Calculated properties

HfSiO4 (I41/amd), Sc on Hf's site, charge +1, spin 1, about C1 symmetry, nucleus: Si with 4 O at 1.60 to 1.71 Å, 1.71 Å from the atom with the most spin by r2SCAN on HSE06 geometries (remark: a lower, rearranged state exists; the isotropic part lacks core polarization) → isotropic ²⁹Si hyperfine coupling a 12.6 MHz, axial ²⁹Si hyperfine coupling b (A∥ = a + 2b) 0.39 MHz
*POF$_{3}$ → *PF$_{2}$O + *F over Rh(100) by harmonic transition-state theory on rev-vdW-DF2 (remark: this method missed its lab check on barriers) → log10 of the forward rate constant in s⁻¹ (200 °C) 11.0, log10 of the forward rate constant in s⁻¹ (300 °C) 11.3, log10 of the forward rate constant in s⁻¹ (400 °C) 11.6, log10 of the backward rate constant in s⁻¹ (300 °C, per site at unit coverages) 4.4, log10 of the reaction probability per collision from the gas (300 °C) 0.0
amorphous InGaZnO$_{4}$ with 6.9 OH/nm², band of the O-H stretch of hydrogen-bonded OH bonded to Ga and In (one mode per cell) at the reacting site after the step O-SiH2(NEt2)* + H2O → O-SiH2(OH)* + HNEt2 (earlier: SiH2(NEt2)2 binds at O-H and loses NEt2 as HNEt2), 1.2 nm² cell by DFT (PBEsol) (remark: such values missed their lab check in r2SCAN+rVV10; one small patch, and a learned potential made the glass; the product may have lower forms) → harmonic wavenumber 2923 cm-1
H₃PO₄ attack on an AlCl₂(H₂O)-NHAl(OH)₂(H₂O) cluster representing AlN with Al–N bond rupture in aqueous medium, 3 further explicit waters, etchant at 1 mol/L, a path on which the metal first binds the new group by ωB97M-V/C-PCM//B3LYP-D4 (remark: this method missed its lab check; includes the metal's uptake of water; the metal may hold too few waters; forms with a further bridge, which can be much lower, were left out) → Gibbs energy of the reactant complex relative to the separated reactants (25 °C) -31.1 kJ/mol, Gibbs energy of the first transition state relative to the separated reactants (Al-O forms, 25 °C) -19.0 kJ/mol, Gibbs energy of the intermediate relative to the separated reactants (with the bond whole and a new group other than water on the metal, 25 °C) -61.7 kJ/mol, Gibbs energy of the second transition state relative to the separated reactants (Al-N breaks, 25 °C) 3.9 kJ/mol, Gibbs energy of the product complex relative to the separated reactants (25 °C) -114.7 kJ/mol
metal-ferroelectric-metal stack of (001)-oriented Pca2_1 Hf$_{0.5}$Zr$_{0.5}$O$_{2}$ and Si-terminated CoSi$_{2}$(001) at zero bias, 8 cation planes thick, ordered alloy, fluorite-type CoSi2 strained to fit the film, abrupt single-domain model, polarization counted from cubic fluorite, with 1/2 O removed and 1/2 F added for each outermost cation at its top interface, polarized away from the top interface, at the interface that the polarization points away from by r2SCAN+rVV10 (remark: not checked against measurements; the electrode is strained by up to 5.1%) → areal density of contacts from the film's Zr to the electrode's Si 3.8 per nm², shortest length of contacts from the film's Zr to the electrode's Si 3.02 Å, mean length of contacts from the film's Zr to the electrode's Si 3.02 Å, areal density of contacts from the film's Hf to the electrode's Si 7.6 per nm², shortest length of contacts from the film's Hf to the electrode's Si 3.07 Å, mean length of contacts from the film's Hf to the electrode's Si 3.19 Å
fluorinated monoclinic ZrO2(-111), with 18.0 F per nm², reaction Zr* + F* + HNMe2(g) → Zr(NMe2)* + HF(g) at a top Zr atom (originally bonded to 6 F; already out on the surface, 6.4 Å from its lattice site), in a rebuilt form of the surface, 1.33 nm² cell by HSE06-D3(BJ)//r2SCAN+rVV10 (remark: not checked against measurements; includes a rearrangement of the surface; the surface has many rebuilt forms, and lower ones may exist; the surface is metastable, as it has a lower form) → reaction energy of the ligand's uptake 0.72 eV
HfO2 on Si(001), Si atom (bonded to 4 Si at 2.41 to 2.54 Å; 0.8 Å from the defect's centre; 4.0 Å into the Si from the interface) at a Si vacancy (charge -1; spin moment 1 μB; 4.6 Å into the Si from the interface) in a stack by HSE06 hybrid DFT (remark: one small model of the interface; atoms move off their sites) → intrinsic-atomic-orbital (IAO) charge of Si (ground state) 0.07 e
amorphous Ga-Zn oxide (Ga:Zn = 1:2), Zn atom (neighbours O at 1.91, 1.95, 1.96 and 2.13 Å; nearest metal Zn at 2.82 Å; 4.65 Å from the defect) at an O vacancy (charge +1; the missing O was bonded to 1 Ga and 2 Zn; nearest metals Ga at 1.6 Å, Zn at 1.9 Å, Zn at 2.1 Å, Ga at 2.9 Å and Zn at 3.4 Å) by HSE06 on r2SCAN geometries (remark: a learned potential made the glass; this form is never the stable one in HSE06) → net s spin on the atom (in its PAW sphere) 0.002 electrons, net p spin on the atom (in its PAW sphere) 0.002 electrons, net d spin on the atom (in its PAW sphere) 0.001 electrons
SiH$_{3}$N(CH$_{3}$)$_{2}$* → SiH$_{2}$N(CH$_{3}$)$_{2}$* + H* step on Si-terminated TaSi$_{2}$(10$\bar{1}$2) at a CH$_{3}$O precoverage of 7.9 nm⁻², 1.53 nm² cell by optB88-vdW//rev-vdW-DF2 (remark: the same calculation in rev-vdW-DF2 missed its lab check on clean surfaces' barriers; the layer has a lower arrangement that the search missed; the surface itself rearranges; counts from the reactant's rearranged layer; the top may be too high, as its layer is in a higher form than the reactant's; the search may have missed a lower arrangement of the layer; may include a further rebuilding of the surface; it binds differently on the clean surface) → energy of the transition state less that on the clean surface, both relative to the gas 2.33 eV
Si(100)-(2×1), with one F on each dimer atom, N atom (bonded to 2 C and Sn; one of 3 alike) of intact adsorbed Sn(NMe2)4, coverage 0.85 per nm² by PBEsol ΔSCF on r2SCAN+rVV10 geometries (remark: its lab check passed, but had no case like this; at best metastable, as a reacted form is lower) → core-level N 1s binding energy (from the vacuum level of the adsorbate-free surface, calibrated to one measured line) 404.55 eV
zinc-blende gallium arsenide, Rh on the Ga site ($\mathrm{Rh_{Ga}}$), in its lowest form at each charge by HSE06 hybrid DFT (remark: the spin is unsure) → change in formation energy at a hydrostatic volume change of -1.5% (charge 0) -20 meV, change in formation energy at a hydrostatic volume change of +1.5% (charge 0) 20 meV, change in formation energy at -2% biaxial strain in the (001) plane in the most favourable orientation (charge 0) -112 meV, change in formation energy at +2% biaxial strain in the (001) plane in the most favourable orientation (charge 0) -101 meV, change in formation energy at -1% strain under uniaxial stress along [110] in the most favourable orientation (charge 0) -47 meV, change in formation energy at +1% strain under uniaxial stress along [110] in the most favourable orientation (charge 0) -25 meV
In-Ga-Zn oxide (amorphous, 1:3:6 metal atomic ratio), Ga atom (bonded to 4 O; 3.92 Å from the defect) at interstitial H (charge +1; as a hydroxyl; nearest metals Zn at 2.3 Å, Zn at 2.4 Å, Zn at 2.5 Å, Zn at 2.6 Å and In at 2.8 Å) by HSE06 on r2SCAN geometries (remark: such values missed their lab check; a learned potential made the glass; includes a lasting rearrangement of the glass; the sign means little, as η is near 1) → quadrupole coupling C_Q of ⁷¹Ga 15.7 MHz
bare In0.5Ga0.5As(110), etch step COF2(g) → COF (on 1 As) + F (on 1 In) (COF2 breaking its C-F bond), 1.46 nm² cell by RPBE//r2SCAN+rVV10 (remark: not checked against measurements; the alloy is an ordered stand-in; the path starts from an adduct; the saddle covers only a later part of the step; the saddle covers only part of the step) → reverse barrier 0.51 eV
(10$\bar{1}$0)-oriented β-Si$_{3}$N$_{4}$ with 4.5 NH$_{2}$ and 4.5 NH surface species per nm², band of the scissor of NH2 bonded to Si (4 modes per cell) at the reacting site before the step N-H* + Hf(NMe2)4 → N-Hf(NMe2)3* + HNMe2, 1.3 nm² cell by DFT (PBEsol) (remark: not checked against measurements; rough, from few k-points) → infrared intensity (per cell, summed over both in-plane directions) 27 km/mol
surface reaction SiH(CH$_{3}$)$_{3}$_ads → SiH(CH$_{3}$)$_{2}$_ads + CH$_{3}$_ads on Ru(0001) with an O precoverage of 9.8 × 10¹⁴ atoms/cm², 1.02 nm² cell by rev-vdW-DF2 (remark: this method missed its lab check on clean surfaces' barriers; the barrier may be too high, as the path starts above the reactants' lowest state; the layer rearranges into a higher form than its reference, and a lower one may exist; DFT didn't follow the whole path; the clean surface's value is doubtful) → energy of the transition state less that on the clean surface, both relative to the gas -0.13 eV
hydroxylated anatase TiO2(001), with 4.7 terminal OH per nm², surface Ti atom (bonded to 6 O; 1.5 Å below the adsorbate-free surface's top heavy atom) beside intact adsorbed SiH2Cl2, coverage 0.78 per nm² by HSE06 ΔSCF on r2SCAN+rVV10 geometries (remark: its lab check passed, but had no case like this; the real surface's full reconstruction is left out; partly dissociated, with a bond stretched by over 18%; its calibration, in a metal, may not carry over; less sure for a transition metal in a compound) → core-level Ti 2p3/2 binding energy (from the vacuum level of the adsorbate-free surface, calibrated to one measured line) 463.64 eV
α-cristobalite SiO2(101) with 4.9 single silanols per nm², band of the bend of CH bonded to two C and Hf (the 7th highest in wavenumber of 7 such; 2 modes per cell) at the reacting site after the step O-H* + Hf(MeCp)2Me(OMe) → O-Hf(MeCp)Me(OMe)* + MeCpH, 1.6 nm² cell by r2SCAN+rVV10 (remark: not checked against measurements; the product may have lower forms) → infrared intensity (per cell, field normal to the surface) 41 km/mol
glassy Al$_{2}$SiO$_{5}$, reaction Al-O + HBr → Al-Br + H-O of one molecule with one Al-O bond, at one 2.09 Å bond picked for a low transition state, with the attacked Al bonded to 5 O, and the leaving O to 1 Si and 2 Al at angles of 92° and 132° to the bond by PBE0-D3(BJ) on r2SCAN+rVV10 geometries (remark: a learned potential made the glass) → calculated gap of the cell at Γ (before the molecule comes) 6.62 eV, calculated gap of the cell at Γ (with the molecule beside it, before it reacts) 6.34 eV, calculated gap of the cell at Γ (at the transition state) 6.57 eV, calculated gap of the cell at Γ (in the product) 5.83 eV
atomic phosphorus adsorbed on the scandium-terminated (010) surface of ScSi, axes c < a < b, 1.7 P atoms/nm², most stable site by rev-vdW-DF2 → height of P above the clean surface's top atoms 1.40 Å, distance from P to the nearest Si 2.21 Å, Bader charge of P -1.50 e
reconstructed hydroxylated tetragonal SrTiO$_{3}$(001) with SrO termination, μ2-OH bridging two Sr plus lattice OH, after substitution of 5.0 OH/nm² by Br, 1.21 nm² cell by HSE06//r2SCAN+rVV10 (remark: a rebuilt layer, which a real surface needn't reach) → shift of the vacuum level from the unmodified surface (against the potential deep in the slab) 2.32 eV
hydroxylated m-HfO$_{2}$($\bar{1}$11) with 2.3 terminal OH, 2.3 bridging OH and 2.3 H$_{2}$O per nm², N atom (bonded to 2 C and Hf; one of 3 alike) of intact adsorbed Hf(NEtMe)4, coverage 0.76 per nm² by r2SCAN ΔSCF on r2SCAN+rVV10 geometries (remark: not checked against measurements; at best metastable, as a reacted form is lower; a bond of the surface opens) → core-level N 1s binding-energy shift (relative to N bonded to 2 C and Hf in gaseous Hf(NEtMe)4) -0.62 eV, initial-state part of the N 1s shift (relative to N bonded to 2 C and Hf in gaseous Hf(NEtMe)4) 0.18 eV, final-state (screening) part of the N 1s shift (relative to N bonded to 2 C and Hf in gaseous Hf(NEtMe)4) -0.80 eV
interstitial H atom beneath the Al$_{3}$Ta(110) surface with Al termination, 1.4 H atoms/nm², most stable site 2.15 to 5 Å deep by rev-vdW-DF2 (remark: this method missed its lab check on pure metals) → absorption energy (H taken from gaseous ½ H2, negative if exothermic) 0.47 eV, energy relative to H on the surface 0.43 eV
W(110) with 0.9 F per nm² on its terrace, etch step *WF5 + *F → WF6(g) (the W is an adatom, and takes F from the terrace), 1.13 nm² cell by rev-vdW-DF2//r2SCAN+rVV10 (remark: not checked against measurements; the initial surface has a lower form) → reaction energy (to the separated products) 3.03 eV, reaction energy (to the adsorbed products, before desorption) 1.45 eV
splitting of surface-bound AlH(N(CH$_{3}$)$_{2}$) into surface-bound AlH and N(CH$_{3}$)$_{2}$ fragments on the Al-terminated (10$\bar{1}$1) face of Ni$_{2}$Al$_{3}$ by rev-vdW-DF2 (remark: this method puts whole depositions too far uphill) → reaction energy (each species adsorbed separately) -0.21 eV
α-alumina, Mn on the Al site ($\mathrm{Mn_{Al}}$), charge +1, spin 3/2, about C3 symmetry, nucleus: Al with 6 O at 1.83 to 2.02 Å, 2.66 Å from the atom with the most spin by PBEsol on HSE06 geometries → quadrupole coupling eQVzz/h of ²⁷Al 4.52 MHz, net spin on the atom (in its Voronoi cell) 0.004 electrons
Ge(100)-(2×1):H,OH with one of each on every dimer and all OH along the same edge of the row, N atom (in F2N; bonded to 2 F, and to Ge of the surface) of reacted NF3 (split into F2N (on Ge) and F (on Ge)), coverage 0.78 per nm² by HSE06 ΔSCF on r2SCAN+rVV10 geometries (remark: not checked against measurements; other products may be lower; less sure, as electrons probably drifted into a level that the hole pulls down) → core-level N 1s binding-energy shift (relative to N bonded to 3 F in gaseous NF3) -7.32 eV
adlayer of vtms on Al/Cu-terminated θ-CuAl2(101), 1.41 nm² cell, vtms: vinyltrimethylsilane, SiC5H12 by RPBE//rev-vdW-DF2 (remark: not checked against measurements; a forced packing, past saturation) → mean adsorption energy per adsorbate (negative if bound) (3.6 per nm²) 1.29 eV
an α-In2Se3-type monolayer of In2Se2Te (Se-In-Se-In-Te from the bottom), the polar form is the one with its fourfold metal below, in a form with sixfold metals and the middle anion centred (AbCaB), on its own relaxed lattice by r2SCAN+rVV10 (remark: not checked against measurements; rough, as the gap is nearly or fully closed) → energy relative to the polar form 128.54 meV per 5-atom cell
amorphous HfO$_{2}$/amorphous InGaZnO$_{4}$ heterostructure, O atom (bonded to 1 Ga at 1.84 Å and 2 In at 2.11 to 2.26 Å; 1.5 Å from the defect's centre; 5.0 Å into the amorphous InGaZnO4 from the interface) at interstitial H (charge +1; 4.0 Å into the amorphous InGaZnO4 from the interface) in a stack by PBEsol ΔSCF on HSE06 geometries (remark: atoms' shifts narrowly missed their lab check; one small model of the interface) → core-level O 1s binding-energy shift (relative to the same atom without the defect) 0.54 eV, initial-state part of the O 1s shift (relative to the same atom without the defect) 0.53 eV, final-state (screening) part of the O 1s shift (relative to the same atom without the defect) 0.01 eV
an extra F atom in amorphous Ta50Si20N30, in one cell, at the most stable site, with nearby atoms Ta 2.15, Ta 2.27, Ta 2.28, Ta 2.45 Å away, without zero-point energy by RPBE on rescaled r2SCAN geometries (remark: not checked against measurements; a most stable site has a host atom moved to another place, and a lower one may have been missed; a learned potential made the glass) → solution energy at the most stable site (per atom, from F2 gas) -2.52 eV
the gas-phase dissociative electron attachment e⁻ + WCl5(SH) → WCl5 + SH⁻ by CCSD(T)//ωB97X-D3(BJ) (remark: not checked against measurements; some of this molecule's thresholds have a large triples correction) → thermochemical threshold energy at 0 K -0.83 eV
amorphous Si$_{2}$N$_{2}$O with surface concentrations [NH$_{2}$] = 1.7 nm⁻², [OH] = 3.4 nm⁻² and [NH] = 3.4 nm⁻², etch step (*NH)(*O)SiF2 + H2O(g) → (*NH)SiF2(OH) + *OH (H2O breaking the Si-O back bond; once the site has reacted with 1 HF), at the Si that starts bonded to F at 1.58, F at 1.60, O at 1.62 and N at 1.68 Å, whose 1.62 Å bond breaks, 1.18 nm² cell by r2SCAN+rVV10 (remark: this method missed its lab check on barriers; a higher saddle may lie on the way; its edge-sharing tetrahedra may be unusually reactive; one patch of a glass that a learned potential made; one site of one small amorphous model; the surface is metastable, as it has a lower form) → activation barrier (from the adsorbed state) 1.76 eV